First-principles data

r2SCAN run on HfNbB4 (Immm) (remark: doubtful: it includes the strain energy of another functional's geometry) finished: excess enthalpy over a mechanical mixture of P6/mmm HfB2 and P6/mmm NbB2 = -10.27 meV/atom